First-principles data

[transition-state theory on rev-vdW-DF2//r2SCAN+rVV10] clean (110) facet of W, reaction Ru(EtCp)2 → C14H17Ru* + H* (by C-H scission; Ru(EtCp)2 = bis(ethylcyclopentadienyl)ruthenium) at a full inhibitor layer of acetic acid (bound by AcOH → C2H3O2* + ½ H2; 7.4 per nm²), at a gas pressure of 10 Pa, in a 1.48 nm² simulation cell (remark: not checked against measurements; from a constrained structure, not a true saddle; the inhibitors move aside, over an unknown barrier; with estimated vibrations): Arrhenius activation energy of the reaction from the adsorbed state (250 °C) = 3.51 eV, log10 of the rate constant of the reaction from the adsorbed state in s⁻¹ (250 °C) = -21.2, log10 of the reaction probability per collision (250 °C) = -35.7
[LDA] polar orthorhombic Hf₀.₅Zr₀.₅O₂ (space group 29) with cation-site Y at 6.25% and compensating O vacancies on 1.56% of the O sublattice, (111)-oriented film at 0% epitaxial strain, biaxial, one Hf₁₅Zr₁₅Y₂O₆₃ special quasirandom structure, uniform switching through the t-phase (remark: the same calculation in r2SCAN+rVV10 missed its lab check; real films switch at far lower fields): intrinsic coercive field from the path's steepest slope (forward) = 9.5 MV/cm, intrinsic coercive field from the path's steepest slope (backward) = 8.5 MV/cm
[LAK ΔSCF on r2SCAN geometries] In-Zn-O in the amorphous phase (In:Zn at. ratio 2:1), In atom (neighbours O at 2.04, 2.11, 2.21 and 2.36 Å; H at 1.82 Å; nearest metal Zn at 3.10 Å; 1.82 Å from the defect) at interstitial H (charge -1; as H on metal; nearest metals In at 1.8 Å, In at 2.1 Å, In at 2.7 Å, Zn at 3.1 Å and Zn at 3.4 Å) (remark: not checked against measurements; a learned potential made the glass; usually not the lowest form at this charge; without the cell's charged background, about 0.2 eV higher per unit of positive charge): core-level In 3d binding-energy shift (relative to its element's mean in the defect-free film) = 0.21 eV
[ωB97M-V//ωB97X-D3(BJ)] gas-phase dissociative electron attachment e⁻ + In(NEtMe)2 → In(NEtMe) + NEtMe⁻ (remark: not checked against measurements): thermochemical threshold energy at 0 K = 0.06 eV
[scalar-relativistic PBE0] an isolated pair of neutral B and Xe atoms, lowest electronic state found, head-on collision, by centre-of-mass energy (remark: not checked against measurements): distance of closest approach (at 1000 eV) = 0.414 Å, distance of closest approach (at 3000 eV) = 0.2591 Å
[RPBE//rev-vdW-DF2] dissociation of adsorbed NH₂NH into adsorbed NH₂N and H on Ir(211): activation barrier from the adsorbed reactant = 1.11 eV
[RPBE//rev-vdW-DF2] C2H2 adsorbed on Si-terminated TiSi(210) (axes b < c < a) (remark: the same calculation in rev-vdW-DF2 missed its lab check on binding energies): harmonic free energy of adsorption at 10 Pa (200 °C) = -0.51 eV, harmonic free energy of adsorption at 10 Pa (300 °C) = -0.25 eV, harmonic free energy of adsorption at 10 Pa (400 °C) = 0.01 eV
[r2SCAN+rVV10] clean Si(001)-(2×1), reaction P (adatom) + Si (top layer) → P (top layer) + Si (adatom) (an adatom's exchange into the top layer), periodic surface cell, 2.36 nm² (remark: a bare dimer is flat rather than buckled in some state; the path was followed in a higher electronic state): zero-point correction to the reaction energy = -0.01 eV
[DD-PBE0] N on O's site in amorphous In-Ga-Zn oxide (In:Ga:Zn = 4:1:1), at an O site originally bonded to In at 2.07 Å, In at 2.10 Å, In at 2.23 Å (remark: a learned potential made the glass; not checked against measurements, and a related check on crystals missed; a single hole may be bound too weakly; one site in one model): transition level below conduction band (+1/0) = 0.12 eV, transition level below conduction band (0/-1) = 0.64 eV, transition level above valence band (+1/0) = 2.78 eV, transition level above valence band (0/-1) = 2.27 eV
[r2SCAN+rVV10 with HSE06 band edges] As2Se3 in C2/m, interstitial O (remark: a lower state may be missing; this method missed its lab check on levels): zero phonon line (electron capture at charge -1) = 0.66 eV, relaxation energy (electron capture at charge -1) = 0.19 eV, mean phonon energy (electron capture at charge -1) = 28 meV, classical barrier to nonradiative capture (electron capture at charge -1) = 0.28 eV, emission width at 300 K (electron capture at charge -1) = 0.25 eV
[r2SCAN + T-matrix and Boltzmann transport] monoclinic HfO2 in P21/c, Al on Hf's site, charge +1, no free-carrier scattering, 1e20 defects/cm³ (remark: this method missed its lab check on dopants that give free carriers; the defect's scattering is probably a little low; the host's anharmonic force constants fit less well than usual): mean phonon-defect scattering rate from the force-constant change alone (1.5 THz) = 160 ns⁻¹, mean phonon-defect scattering rate from the force-constant change alone (2 THz) = 31 ns⁻¹, mean phonon-defect scattering rate from the force-constant change alone (3 THz) = 67 ns⁻¹, mean phonon-defect scattering rate from the force-constant change alone (4 THz) = 83 ns⁻¹, mean phonon-defect scattering rate from the force-constant change alone (6 THz) = 110 ns⁻¹, mean phonon-defect scattering rate from the force-constant change alone (8 THz) = 120 ns⁻¹
[RPBE on rev-vdW-DF2 geometries] one Cr atom on free-standing monolayer 1H-TaS2 with two S vacancies, one in each face and as close as they can be (remark: the same calculation in r2SCAN+rVV10 missed its lab check): binding energy (at its deepest site, against the free atom, positive if bound) = 2.66 eV, energy relative to the free atom (at the transition state for passing through) = -0.38 eV, energy relative to an adatom on the pristine sheet (at its deepest site) = 0.23 eV, energy relative to an adatom on the pristine sheet (at the transition state for passing through) = 2.51 eV
[r2SCAN+rVV10] clean (111) facet of Cu, reaction [C5H7O2]* + Hf(NEtMe)4 → NEtMe* + [C5H7O2]Hf(NEtMe)3* (Hf(NEtMe)4 = tetrakis(ethylmethylamido)hafnium) at a full inhibitor layer of acetylacetone (enol) (bound by Hacac → C5H7O2* + ½ H2; 2.7 per nm²), simulation cell cross-section 1.48 nm² (remark: not checked against measurements): reaction energy (from the separated reactants to the adsorbed products) = -0.59 eV
[r2SCAN+rVV10//rev-vdW-DF2] reaction TaH(CH₃)₃Cl* + H* → Ta(CH₃)₃Cl* + H₂* on Al-terminated Al₃Ta(110) (remark: this method puts whole depositions too far uphill): reaction energy (each species adsorbed separately) = 0.10 eV
[r2SCAN+rVV10 on rescaled rev-vdW-DF2 geometries] single Si antisite atom on the Zr sublattice, 4.6 Å beneath the Si-terminated (021) surface of ZrSi₂, axes c < a < b (remark: the same calculation in rev-vdW-DF2 missed its lab check on pure metals; metastable, as a structure with a displaced host atom lies lower): substitution energy (Si taken from solid Si, Zr returned to solid Zr) = 5.09 eV
[HSE06] substitutional F on the O site in amorphous In-Zn-O (In:Zn = 5:1), O site with original O–In bond lengths of 2.08, 2.13, 2.17 and 2.27 Å, EF at the CBM, referenced to ½F₂ and ½O₂ (remark: a learned potential made the glass; not checked against measurements; one site in one model; includes a lasting rearrangement of the glass): formation energy (charge +1) = -1.53 eV
[r2SCAN+rVV10] single Pt adatom on a free-standing pristine 1H-WSe₂ monolayer, adsorption geometry, 81-atom sheet under periodic boundary conditions: highest filled level relative to the vacuum (on the atom's side) = -5.25 eV, lowest empty level relative to the vacuum (on the atom's side) = -3.68 eV
[r²SCAN] amorphous Ga-Zn oxide (Ga:Zn = 2:1), Ga atom (neighbours O at 1.86, 1.88, 1.93 and 1.97 Å; nearest metal Ga at 2.77 Å; 2.04 Å from the defect) at an O vacancy (charge +1; the missing O was bonded to 2 Ga and 2 Zn; nearest metals Ga at 1.8 Å, Ga at 2.0 Å, Zn at 2.5 Å, Zn at 2.5 Å and Zn at 2.8 Å) (remark: a learned potential made the glass; this form is never the stable one in HSE06): net s spin on the atom (in its PAW sphere) = 0.036 electrons, net p spin on the atom (in its PAW sphere) = 0.036 electrons, net d spin on the atom (in its PAW sphere) = 0.011 electrons
[transition-state theory on HSE06//r2SCAN+rVV10 with r2SCAN+rVV10's prefactor] individual molybdenum adatom on the surface of monolayer 1T-HfS₂ (remark: the same calculation in r2SCAN+rVV10 missed its lab check on barriers; assumes that the spin changes freely along the path): rate per path of hopping in the easiest direction (25 °C) = 5.6e-12 s⁻¹, rate per path of hopping in the easiest direction (100 °C) = 3.9e-07 s⁻¹, rate per path of hopping in the easiest direction (250 °C) = 0.13 s⁻¹, rate per path of hopping in the easiest direction (400 °C) = 140 s⁻¹
[DLPNO-CCSD(T)/CBS//B3LYP-D4 plus ωB97M-V/SMD solvation] OH⁻-mediated Si–N bond breaking in the SiF₃-NH₂ cluster model of silicon nitride in water, explicit solvation by 3 further H2O, 1 mol dm⁻³ etchant, by an associative mechanism (remark: this method missed its lab check): Gibbs energy of the reactant complex relative to the separated reactants (25 °C) = 36.0 kJ/mol, Gibbs energy of the first transition state relative to the separated reactants (Si-O forms, 25 °C) = 43.1 kJ/mol, Gibbs energy of the first intermediate relative to the separated reactants (adduct, 25 °C) = 19.6 kJ/mol, Gibbs energy of the second intermediate relative to the separated reactants (adduct, 25 °C) = -63.8 kJ/mol, Gibbs energy of the third transition state relative to the separated reactants (H transfer, 25 °C) = -23.3 kJ/mol, Gibbs energy of the third intermediate relative to the separated reactants (adduct, 25 °C) = -39.8 kJ/mol
[ωB97M-V/SMD//B3LYP-D4 with no outer waters] monocation [FeCl₂(H₂O)₄]⁺ in water solution, octahedral, spin multiplicity 6: Wiberg bond order from Fe to Cl = 0.58, lowest Wiberg bond order from Fe to water = 0.17, highest Wiberg bond order from Fe to water = 0.22
[CCSD(T)//ωB97X-D3(BJ)] the gas-phase ligand exchange SiH2I2 + BH3 → SiH3I + BH2I (remark: not checked against measurements; its basis overbinds saddles with such heavy atoms, so the barrier is probably too low): activation enthalpy at 298 K (from separated reactants, singlet path) = 43.5 kJ/mol
[a collision-limit estimate on ωB97M-V//PBE0-D3(BJ)] the gas-phase reaction [Mo(OEt)4]2 → 2 Mo(OEt)4 (remark: not checked against measurements; a ground state's spin is unsure): log10 of an upper bound on the high-pressure rate constant in s⁻¹ (200 °C) = -0.6, log10 of an upper bound on the high-pressure rate constant in s⁻¹ (300 °C) = 3.3, log10 of an upper bound on the high-pressure rate constant in s⁻¹ (400 °C) = 6.0
[RPBE//rev-vdW-DF2] reaction MoCp(CO)2(NO)* + H* → Mo(CO)2(NO)* + CpH* on Mo(321) (remark: only an estimate, as no saddle converged; further bonds break past the saddle): activation barrier from the separately adsorbed reactants = 1.66 eV
[rev-vdW-DF2] AlCl₃ adsorbate on the Al/Ni-terminated NiAl(110) facet (remark: this method missed its lab check on binding energies): harmonic free energy of adsorption at 10 Pa (200 °C) = -0.45 eV, harmonic free energy of adsorption at 10 Pa (300 °C) = -0.20 eV, harmonic free energy of adsorption at 10 Pa (400 °C) = 0.04 eV
[PBE0-D3(BJ) on r2SCAN+rVV10 geometries] borophosphosilicate glass with three B and two P to 14 Si (modelled as Si28B6P4O75), reaction Si-O + H2O → Si-OH + H-O of one molecule with one Si-O bond, at one 1.65 Å bond picked for a low product, with the attacked Si bonded to 4 O, and the leaving O to 1 P and 1 Si at an angle of 137° to the bond (remark: not checked against measurements; the glass is a bond-switching model): energy of the molecule beside the bond before it reacts (relative to the free gas and the empty glass) = 0.09 eV
[LC-ωPBE-D3(BJ)/SMD//B3LYP-D4] the aqueous cleavage of the Si-Si bond of SiF3-Si(SiH3)3 (a cluster model of silicon) by OH⁻, 3 further explicit waters, etchant at 1 mol/L, associative path (remark: this method missed its lab check): Gibbs energy barrier at 25 °C (largest rise from the reactants or any minimum reached first) = 57.9 kJ/mol, log10 of the Eyring rate per bond in s⁻¹ (25 °C, 1 mol/L of etchant) = 2.6
[ωB97M-V without VV10//ωB97X-D3(BJ)] gaseous Zr(NH2)4, name: tetraamidozirconium: dipole moment = 0.00 D
[r²SCAN] Ga-Zn-O in the amorphous phase (Ga:Zn at. ratio 1:2), O atom (bonded to 4 Zn; to 3 Zn without the defect; 3.29 Å from the defect) at an O vacancy holding one H (charge -1; as H on metal; the missing O was bonded to 4 Zn; nearest metals Zn at 1.6 Å, Zn at 1.8 Å, Zn at 1.9 Å, Zn at 2.1 Å and Zn at 2.9 Å) (remark: such values missed their lab check; a learned potential made the glass; it may ionize in a larger cell; metals trap two of the electrons, and in HSE06 such forms are almost never as stable as charge +1): quadrupole coupling C_Q of ¹⁷O = -2.61 MHz, field-gradient asymmetry η = 0.86
[r2SCAN+rVV10//rev-vdW-DF2] solid Zn2(S2CNEt2)2(Et)2, molecular crystal, space group P21/c, 2 formula units per primitive cell (remark: the same calculation in rev-vdW-DF2 missed its lab check on differences between like compounds; melting and decomposition are ignored): log10 of the vapor pressure in Pa (25 °C) = -5.0, log10 of the vapor pressure in Pa (100 °C) = -0.5, log10 of the vapor pressure in Pa (150 °C) = 1.6, log10 of the vapor pressure in Pa (200 °C) = 3.2, sublimation temperature at a vapor pressure of 1 Torr = 438 K
[r²SCAN] rhodium aluminide in Pm3̄m, free-standing [111] NW (diameter 0.96 nm), longitudinal transport at 300 K, one 28-atom Al₁₄Rh₁₄ unit per period, from projections onto atom-centered spheres: share of the ballistic conductance (on the undercoordinated atoms) = 82.0 %
[r2SCAN-D4/SMD//B3LYP-D4] H₃O⁺-mediated Ga–P bond hydrolysis in Ga(OH)₂(H₂O)–PH₂ (GaP cluster model) in aqueous solution, hydrolytic pathway, 1 M etchant, 6 added explicit waters (remark: this method missed its lab check; includes the metal's uptake of water; the metal may hold too few waters): Gibbs energy of the reactant complex relative to the separated reactants (25 °C) = -37.0 kJ/mol, Gibbs energy of the first transition state relative to the separated reactants (2 H transfers, 25 °C) = 15.8 kJ/mol, Gibbs energy of the intermediate relative to the separated reactants (with the bond whole and no new group other than water on the metal, 25 °C) = -22.7 kJ/mol, Gibbs energy of the product complex relative to the separated reactants (25 °C) = -33.7 kJ/mol